Relaxed structures from a DFT study of Al on Zr's site next to La on Zr's site in HfZrO4 (Pc); polar orthorhombic phase, Hf and Zr in alternate (001) planes

They can include metastable forms, forms that only their symmetry keeps from distorting, and reference structures, such as a clean host or a free molecule. Many lattices were held, and may come from another functional. Learned potentials proposed many of the starting structures, and made any amorphous part.

A supercell with the defect (1 Al, 24 Hf, 1 La, 96 O and 22 Zr atoms, charge -1, net moment 1 μB), relaxed in HSE06:
144
Lattice="-5.2731 -10.1022 5.0861 -5.25 5.0511 -10.1482 5.2808 -5.0511 -10.1641" pbc="T T T"
Al -0.037 -1.422 -17.435
O -1.359 0.189 -16.467
O -1.269 -4.976 -16.405
O -0.757 -2.286 -16.001
O -3.392 -2.786 -15.703
Hf -2.432 -6.237 -15.214
Hf 0.215 -3.939 -15.216
Hf -2.423 -1.122 -15.177
O -3.809 -5.234 -13.936
O -1.187 -4.87 -13.927
O -3.814 -0.171 -13.937
O -1.176 0.188 -13.944
O -4.543 -7.903 -13.439
O -1.911 -7.255 -13.436
O 0.708 -2.874 -13.423
O -1.911 -2.154 -13.378
O -4.591 -2.907 -13.311
Zr -2.788 -8.955 -12.713
Zr -0.157 -6.251 -12.676
Zr -5.412 -6.244 -12.682
Zr -2.778 -3.858 -12.675
Zr 2.491 -3.836 -12.721
Zr -0.14 -1.188 -12.668
Zr -2.769 1.196 -12.661
O -4.09 -10.418 -11.504
O 3.896 -4.851 -11.482
O -1.418 -9.934 -11.418
O -4.025 -5.253 -11.395
O 1.244 -5.224 -11.432
O -1.403 -4.874 -11.396
O -4.033 -0.169 -11.381
O -1.399 0.184 -11.399
O -3.359 -7.968 -10.882
O -0.734 -7.256 -10.891
O -5.967 -7.245 -10.855
O 1.922 -2.856 -10.89
O -5.983 -2.206 -10.862
O -3.329 -2.86 -10.84
O -0.7 -2.186 -10.848
O -3.327 2.204 -10.842
Hf -2.444 -11.284 -10.157
Hf -5.091 -8.97 -10.197
Hf -2.468 -6.251 -10.157
Hf 2.849 -6.127 -10.232
Hf -5.072 -3.882 -10.155
Hf 0.186 -8.93 -10.142
Hf 0.188 -3.881 -10.146
Hf -2.435 -1.168 -10.126
Hf -5.039 1.219 -10.115
O 3.916 -4.646 -8.994
O -3.837 -10.292 -8.927
O -1.218 -9.9 -8.891
O -3.838 -5.241 -8.889
O 1.396 -5.238 -8.908
O -6.452 -4.875 -8.888
O -1.228 -4.855 -8.894
O -3.77 -0.128 -8.867
O -6.338 0.094 -8.932
O -1.163 0.179 -8.89
O -1.914 -12.264 -8.351
O -4.573 -7.943 -8.357
O 0.613 -7.843 -8.404
O -4.544 -2.882 -8.353
O -7.2 -7.222 -8.329
O -1.978 -7.205 -8.343
O 3.682 -6.619 -8.348
O 0.704 -2.879 -8.345
O -7.185 -2.179 -8.329
O -1.925 -2.167 -8.323
O -4.592 2.223 -8.215
Zr -0.113 -11.255 -7.609
Zr -2.791 -8.923 -7.624
La 2.641 -8.714 -7.603
Zr -5.406 -6.256 -7.611
Zr -0.191 -6.207 -7.618
Zr -8.035 -3.876 -7.618
Zr -2.786 -3.872 -7.613
Zr 2.473 -3.895 -7.591
Zr -5.379 -1.213 -7.58
Zr -0.136 -1.177 -7.616
Zr -2.775 1.218 -7.586
O -9.289 -5.242 -6.366
O -4.035 -10.282 -6.342
O 1.217 -10.283 -6.284
O -1.411 -9.92 -6.338
O -4.032 -5.241 -6.335
O 1.225 -5.232 -6.33
O -6.663 -4.875 -6.332
O -1.411 -4.85 -6.321
O -3.986 -0.216 -6.323
O -1.383 0.189 -6.343
O -0.711 -12.295 -5.779
O -3.349 -7.908 -5.798
O -5.97 -7.254 -5.796
O -0.734 -7.246 -5.802
O -3.339 -2.862 -5.791
O 1.916 -2.862 -5.771
O -8.609 -2.844 -5.82
O -5.978 -2.258 -5.785
O -0.701 -2.188 -5.782
O -3.345 2.161 -5.738
Hf 0.248 -13.97 -5.092
Hf -2.431 -11.291 -5.069
Hf -5.073 -8.925 -5.069
Hf -7.703 -6.202 -5.062
Hf -2.443 -6.234 -5.07
Hf -5.06 -3.891 -5.058
Hf 0.182 -3.873 -5.059
Hf -2.433 -1.175 -5.083
Hf 0.18 -8.918 -5.042
O -9.027 -5.134 -3.896
O -3.821 -10.28 -3.818
O -1.202 -9.928 -3.804
O -3.802 -5.228 -3.805
O -6.42 -4.886 -3.802
O -1.19 -4.869 -3.799
O -3.828 -0.19 -3.809
O -1.2 0.182 -3.838
O -4.555 -7.921 -3.27
O -7.193 -7.216 -3.261
O -1.93 -7.231 -3.273
O 0.704 -2.878 -3.256
O -1.932 -2.17 -3.266
O -1.954 -12.26 -3.232
O -4.548 -2.875 -3.235
Zr -0.148 -1.176 -2.56
Zr -2.781 -8.92 -2.532
Zr -5.402 -6.234 -2.52
Zr -0.163 -6.236 -2.498
Zr -2.769 -3.864 -2.513
O -4.033 -10.282 -1.263
O -1.408 -9.916 -1.254
O -4.048 -5.197 -1.276
O -1.416 -4.865 -1.247
O -3.359 -7.894 -0.722
O -5.992 -7.251 -0.72
O -0.727 -2.192 -0.743
O -3.312 -2.847 -0.613
Hf -2.447 -11.283 0.001
Hf -5.081 -8.921 0.007
Hf -2.458 -6.222 0.031
O -3.836 -10.286 1.244
O -3.913 -5.298 1.221
O -4.579 -7.945 1.824
